Simulation summary

With HSE06 (partly with r2SCAN force constants) + T-matrix and Boltzmann transport, we obtain for a potassium-for-gallium substitution (K$_{\mathrm{Ga}}$) in beta-gallium oxide (C2/m) (octahedral Ga site, charge -2, no free-carrier scattering, 1e20 defects/cm³, 300 K, relaxation-time approximation) (remark: the same calculation in r2SCAN missed its lab check on dopants that give free carriers; the defect's scattering is probably a little low) a frequency up to which the spectral thermal conductivity integrates to 50% of κ$_{lat}$ of 2.0 THz and a phonon MFP Λ at κ$_{cum}$/κ$_L$ = 50% of 72 nm.
Calculations on dissociation of adsorbed CHCC into adsorbed CH and C2 on the (101) surface of θ-CuAl$_2$, Al/Cu-terminated with harmonic transition-state theory on r2SCAN+rVV10//rev-vdW-DF2 (remark: the same calculation in rev-vdW-DF2 missed its lab check on barriers; the surface itself rearranges) yield a decadic logarithm of the forward rate coefficient in s⁻¹ at 200 °C of -1.2, a decadic logarithm of the forward rate coefficient in s⁻¹ at 300 °C of 1.2, a decadic logarithm of the forward rate coefficient in s⁻¹ at 400 °C of 3.0 and a log10 of the backward rate constant in site⁻¹ s⁻¹ at 300 °C and unit coverages of 8.3.
Calculations on rock salt AlN with As on 8.33% of the anion sites (stress-free, Al48N44As4 cell) with DFT-PBEsol (remark: not checked against measurements) yield a cell parameter a of 4.215 Å.
Calculations on Al on Ga's site next to a vacancy of Ga in InGaZnO4 (P2/m) (with its cations ordered, net spin 0 μB at charge -1 and 1 μB at charge -2, in a metastable form at charge -1) with HISS (remark: one charge is never the lowest (negative U); a lower electronic state was found; one vibration describes it poorly; from an extrapolated curve; such barriers missed their lab check, and real ones can be far lower) yield a nonradiative electron capture barrier in the Marcus approximation, charge state -1 before capture of 0.18 eV and a Marcus barrier for valence-band hole capture by the -2 charge state of 0.29 eV.
With RPBE//rev-vdW-DF2, we obtain for the reaction Si2H6* → 2 SiH3* on Si-terminated PtSi(011) (axes b < a < c) precovered with 5.1 F per nm² (1.58 nm² cell) (remark: it may split as it lands; only an estimate, as no saddle converged; the reactant is unbound in this method, so this means little) a barrier height from the adsorbed reactant to the transition state of 2.34 eV.
With rev-vdW-DF2//r2SCAN+rVV10, we obtain for the etch step (*Ge)GeH2Cl + HCl(g) → *GeH + GeH2Cl2(g) (HCl breaking the last Ge-Ge back bond) on Ge(111), with one H on each top Ge atom (1.25 nm² cell) (remark: not checked against measurements) an E$_{ads}$ = E(surface + reactant) − E(surface) − E(reactant) of -0.25 eV, a ΔE$_{rxn}$ with reactants and products at infinite separation of 0.03 eV, an energy of the adsorbed products relative to the separated reactants of -0.21 eV and an E$_{des}$ of the gaseous product of 0.25 eV.
Calculations on a substrate-free ZrO$_2$ film 6 cation layers thick, cut parallel to the ($\bar{1}$11) plane of the monoclinic P21/c crystal (bare, doped with 1 Ce for Zr per 44 Å² cell, dopants in the middle layers) with r2SCAN+rVV10 (remark: not checked against measurements; the k-mesh can miss a band edge) yield a depth of the valence band maximum below the higher of the two surface vacuum levels of 6.83 eV, an ionization potential (IP) at the face with the lower vacuum level of 6.77 eV, a higher-vacuum-level-side electron affinity of 4.91 eV, an electron affinity of the surface with the lower vacuum level of 4.85 eV and a calculated electronic band gap (counting any surface states) of 1.92 eV.
Calculations on a Cl atom (in Cl3Si; bonded to Si; one of 3 alike) of reacted SiCl4 (split into Cl3Si (on As) and Cl (on Ga)) on pristine In$_{0.5}$Ga$_{0.5}$As(110) (coverage 0.69 per nm²) with PBEsol ΔSCF on r2SCAN+rVV10 geometries (remark: its lab check passed, but had no case like this; the alloy is an ordered stand-in; other products may be lower) yield a Cl 2p3/2 core ionization energy (relative to the vacuum level of the surface with no adsorbate, calibrated using one experimental peak) of 204.79 eV.
With harmonic transition-state theory on optB88-vdW//rev-vdW-DF2, we obtain for the reaction Al(EtCp)(CH3)* → Al(EtCp)* + CH3* on Al/Co-terminated CoAl(110) (remark: the same calculation in rev-vdW-DF2 missed its lab check on barriers; an adsorbate's ring lies on the surface, and has nearly left its metal; a much lower path may exist) a decadic logarithm of the forward rate coefficient in s⁻¹ at 200 °C of -4.1, a decadic logarithm of the forward rate coefficient in s⁻¹ at 300 °C of -1.4 and a decadic logarithm of the forward rate coefficient in s⁻¹ at 400 °C of 0.5.
With HSE06 on r2SCAN geometries, we obtain for an O atom (bonded to 4 Zn; 3.77 Å from the defect) at interstitial H (charge -1; as a hydroxyl; nearest metals In at 2.3 Å, Zn at 2.3 Å, Zn at 2.6 Å, In at 2.7 Å and In at 2.8 Å) in amorphous oxide with a metal composition of In:Ga:Zn = 3:1:1 (remark: such values missed their lab check; a learned potential made the glass; it may ionize in a larger cell; metals trap two of the electrons, and in HSE06 such forms are almost never as stable as charge +1) a ¹⁷O quadrupolar coupling constant C_Q of 0.58 MHz.
With PBEsol on r2SCAN geometries, we obtain for Nb_i in amorphous Zr$_{41}$Si$_{11}$N$_{48}$ (relaxed from the largest voids, mean over sites) (remark: not checked against measurements; a learned potential made the glass; an estimate, as the glass settled further at some sites; the glass settled further at some sites) a solution energy with bulk niobium as the reference state of -0.10 eV.
Calculations on the tin-germanium pair (Sn$_{\mathrm{Si}}$–Ge$_{\mathrm{Si}}$) in α-quartz silica (P3$_2$21) (net spin 1 μB at charge -1 and 0 μB at charge -2) with HISS (remark: the same atoms are lower as another defect; such barriers missed their lab check, and real ones can be far lower) yield a classical barrier to electron trapping by the defect in charge state -1, from configuration-coordinate curves of 0.00 eV and a nonradiative electron capture barrier in the Marcus approximation, charge state -1 before capture of 0.00 eV.
With RPBE//r2SCAN+rVV10, we obtain for the etch step XeF2(g) → 2 F (each on 1 Ta) + Xe (near the surface, with no covalent bond to it) (XeF2 breaking its Xe-F bond) on bare cubic TaN(100), distorted (1.54 nm² cell) (remark: not checked against measurements; its electronic state is in doubt; the ideal slab's distortion is peculiar to this cell) a reaction energy with the separated reactants as the zero of energy of -6.89 eV.
With HSE06 on r2SCAN+rVV10 geometries, we obtain for ZrO$_2$ with the antipolar Pbca structure (clamped to the polar phase's (011) plane at -2% biaxial strain, in its own lowest orientation) (remark: not checked against measurements) an energy relative to the polar o-phase (Pca2_1) film of -13.3 meV per formula unit.
With DFT (r2SCAN), we obtain for an O atom (bonded to 3 In and 1 Zn; 3.88 Å from the defect) at an O vacancy (charge +2; the missing O was bonded to 1 In, 2 Ga and 1 Zn; nearest metals Zn at 2.4 Å, Ga at 2.5 Å, In at 2.8 Å, Ga at 2.9 Å and Ga at 3.5 Å) in amorphous In-Ga-Zn oxide (In:Ga:Zn = 3:2:1) (remark: not checked against measurements; a learned potential made the glass; without the cell's charged background, about 0.2 eV higher per unit of positive charge; with the core hole its sign may differ) an initial-state O 1s binding energy relative to the average for oxygen in the defect-free film of 0.20 eV and a ΔE$_B$(O 1s, initial state) with respect to the same site in the defect-free cell of -0.05 eV.
With RPBE on r2SCAN geometries, we obtain for bismuth diffusing by the vacancy mechanism in MoP (molybdenum phosphide) (P$\bar{6}$m2) (on Mo's site, paired with a vacancy of Mo) (remark: not checked against measurements; a structure wasn't relaxed in its final electronic state) a solute–vacancy binding energy (positive = attractive) of 0.48 eV.
With optB88-vdW//rev-vdW-DF2, we obtain for *CH$_3$F → *CH$_3$ + *F over Co(0001) (remark: not checked against measurements) a Δ$_r$E for separately adsorbed species of -1.13 eV.
Calculations on an N dangling bond (backed by two Si and one Ga) near the interface of Si3N4 on the polar faces of GaN (1.3 Å into the amorphous Si3N4 from interface 1, the Ga face, (0001), of GaN against Si3N4) with hybrid DFT (HSE06) (remark: one site in one model; the carrier is trapped on other atoms nearby; this method missed its lab check) yield an isotropic N-14 hyperfine coupling constant of the atom with the largest spin density, charge state 0 of 23.7 MHz.
Calculations on Hg on Sn's site in rutile SnO2 (P42/mnm) (charge -1, spin 1/2, about C2h symmetry, nucleus: O with 2 Sn at 2.03 Å and 1 Hg at 2.14 Å, 2.14 Å from the atom with the most spin, mean of 2 alike) with hybrid DFT (HSE06) yield a ¹⁷O isotropic hyperfine coupling constant of -72.3 MHz, a ¹⁷O anisotropic HFCC A$_{aniso}$ (A∥ = A$_{iso}$ + 2A_aniso) of -25.8 MHz, an oxygen-17 quadrupole coupling constant (QCC) of 8.01 MHz, an asymmetry parameter of the electric-field-gradient (EFG) tensor of 0.34, a spin density integrated over the atom's Voronoi cell of 0.155 electrons and a PAW-sphere s spin population of the atom of 0.010 electrons.
Calculations on an In atom (neighbours O at 2.06, 2.07, 2.09 and 2.09 Å; H at 1.86 Å; nearest metal Ga at 3.21 Å; 1.86 Å from the defect) at interstitial H (charge -1; as H on metal; nearest metals In at 1.9 Å, In at 2.0 Å, Ga at 2.7 Å, In at 3.1 Å and Zn at 3.2 Å) in amorphous oxide with a metal composition of In:Ga:Zn = 2:3:1 with DFT (r2SCAN) (remark: not checked against measurements; a learned potential made the glass; usually not the lowest form at this charge; includes a lasting rearrangement of the glass; without the cell's charged background, about 0.2 eV higher per unit of positive charge; with the core hole its sign may differ) yield an initial-state In 1s binding energy relative to the average for indium in the defect-free film of -0.33 eV and a ΔE$_B$(In 1s, initial state) with respect to the same site in the defect-free cell of -0.25 eV.
With DFT-PBEsol, we obtain for planar-constrained hexagonal h-ZnS with 25% of the cations replaced by Cd (stress-free, one quasi-random Zn36Cd12S48 cell) (remark: not checked against measurements) a ΔE relative to wurtzite of 300.3 meV per formula unit.
Calculations on a Ga atom (bonded to 4 O; 3.98 Å from the defect) at an O vacancy holding one H (charge +1; as H on metal; the missing O was bonded to 1 In, 1 Ga and 1 Zn; nearest metals Ga at 1.9 Å, In at 2.1 Å, Zn at 2.2 Å, Ga at 3.5 Å and Zn at 3.6 Å) in amorphous In-Ga-Zn oxide (In:Ga:Zn = 1:4:1) with DFT (r2SCAN) (remark: not checked against measurements; a learned potential made the glass; without the cell's charged background, about 0.2 eV higher per unit of positive charge; with the core hole its sign may differ) yield an initial-state Ga 1s binding energy relative to the average for gallium in the defect-free film of 0.06 eV and a ΔE$_B$(Ga 1s, initial state) with respect to the same site in the defect-free cell of 0.24 eV.
With DFT (r2SCAN), we obtain for the recoil ejection of HCl from the surface of hydroxylated monoclinic HfO2(001), with 7.6 bridging OH per nm², then modified (added HCl: 7.6 per nm²) (kick along the outward normal to the group HCl as a whole, which has no covalent bonds to the surface and whose Cl is outermost, 1.06 nm² cell at 0 K) a length of the group's internal Cl-H bond before the kick of 1.31 Å, a H-Cl distance at its nearest contact with the surface (before the kick) of 2.12 Å, a summed Bader atomic charges of the moiety before the momentum kick of -0.01 e and a Bader charge on the kicked Cl atom before the kick of -0.42 e.
Calculations on Si$_3$N$_4$ (silicon nitride) (P31c) (α-Si3N4-type structure, in tension along [2-1-10], other stresses relaxed) with DFT (r2SCAN) yield an elastic modulus E in the small-strain limit of 369 GPa.